According to r²SCAN+rVV10, the (0001) surface of BiTe (P-3m1) has a surface energy of 0.16 J/m2.
According to perturbation theory (r²SCAN), MgHgS2 (P-4m2, #115) has an electronic permittivity, as AMSET was given it of 5.6.
According to Boltzmann equation in r²SCAN+U, olivine-type CaMnGeO4 has a share of the lattice thermal conductivity that is tunnelling between modes at 300 K by the Boltzmann equation in r2SCAN+U of 8.13 % and a mean width of the phonons, as a share of their frequency, at 300 K by the Boltzmann equation in r2SCAN+U of 2.52 %.
According to r2SCAN, Sr3Mg2O5 (Immm) has a magnetic moment of 0.00 μB/atom.
According to r2SCAN, Mg3BN3 (P6_3cm, #185) has a bulk modulus of 108 GPa.
At the r2SCAN level, the (310) surface of Mg2CdTeSe2 (Cmc21) shows a surface energy of 0.38 J/m2.
According to r2SCAN, Sc2Ge2O7 (P-1, #2) has a highest vibration at Γ, without the longitudinal shift of 899 cm⁻¹, a strongest Raman line between 120 and 400 cm⁻¹ of 214 cm⁻¹, a scattering efficiency of the strongest Raman line between 120 and 400 cm⁻¹ of 33.1 10⁻⁹ per cm and steradian, a share of the strongest Raman line between 120 and 400 cm⁻¹ in the spectrum's area of 5 % and a scattering efficiency of all the Raman lines between 120 and 400 cm⁻¹, longitudinal ones aside of 321.2 10⁻⁹ per cm and steradian.
At the HSE06 level, PbSn(BO3)2 (R-3) shows a volume of 12.2 Å³/atom.
At the r2SCAN level, Sc5TeSe5 (C2/m, #12) shows a formation energy of -1.79 eV/atom.
At the r2SCAN level, SrZrO3 (Pnma) shows a density of 5.42 g/cm³, an energy above competing phases of -38 meV/atom and a cohesive energy of 6.79 eV/atom. Measurements on it find a density of 5.48 g/cm³.
According to Eliashberg theory (on r²SCAN's linear response, with PBEsol's spin-orbit correction), In3Te2S2 (C2/m, #12) has a coherence length without defects in r2SCAN, with any correction for spin-orbit coupling of 65 nm, a product of λ and the phonons' mean square energy in r2SCAN, with any correction for spin-orbit coupling of 146 meV² and a logarithmic mean energy of the phonons that couple in r2SCAN, with any correction for spin-orbit coupling of 8.4 meV.
At the HSE06 level, Cu2InGaSe4 (I-42m) shows a calculated band gap of 0.83 eV.
According to r2SCAN, CuIn2AsS2 (I-4m2, #119) (remark: without scattering by electrons) has a lattice thermal conductivity along a at 300 K by the Boltzmann equation in r2SCAN of 6.76 W/(m K), a lattice thermal conductivity along b at 300 K by the Boltzmann equation in r2SCAN of 6.76 W/(m K), a lattice thermal conductivity along c at 300 K by the Boltzmann equation in r2SCAN of 4.95 W/(m K), a mean lattice thermal conductivity with one isotope of each element at 300 K by the Boltzmann equation in r2SCAN of 6.17 W/(m K) and a lattice thermal conductivity in its best direction at 300 K by the Boltzmann equation in r2SCAN of 6.76 W/(m K).
According to r2SCAN, the (21-32) face of CaAg3Ga2 (P6/mmm, #191) has a work function of 3.86 eV.
According to r²SCAN, from the optical spectrum, BiReO4 (Cmcm, #63) has a plasma energy of the free electrons of 3.69 eV.
At the r²SCAN+U level, La2MnZrO6 (P2_1/c, #14) shows a volume of 13.8 Å³/atom.
According to r2SCAN, TiCuIn (Cmcm) has a calculated band gap of 0.00 eV.
At the r2SCAN level, Heusler ErAu2In (remark: 4f moments left out) shows a magnetic moment of 0.00 μB/atom.
At the derived from AMSET without the carriers' screening of phonons (r²SCAN's bands fitted to HSE06's, with spin-orbit coupling), and from the phonons' Boltzmann equation (r²SCAN) level, MgSb2 (I4_122, #98) shows a peak figure of merit with electrons at 600 K for the lattice scaled from 300 K of 1.017.
At the r2SCAN level, CaNb2O4 (Pbcm) shows a density of 5.47 g/cm³, an energy above competing phases of -80 meV/atom and a cohesive energy of 6.69 eV/atom.
At the HSE06 with spin-orbit coupling where it matters, at 300 K level, SrAl2S4 (Cccm, #66) shows a density-of-states mass of the holes in HSE06 of 2.94 mₑ.
According to HSE06, MgHgTe2 (R3m, #160) has a magnetic moment of 0.00 μB/atom.
According to r2SCAN, the (102) face of Ag2ZnSiTe4 (I-4, #82) has a surface energy of 0.34 J/m2.
At the r²SCANh level, Ba3V4O13 (C2/c, #15) shows an electronic permittivity of 3.20, a lowest optical vibration at Γ of 51 cm⁻¹ and a highest vibration at Γ, with the longitudinal shift of 1008 cm⁻¹.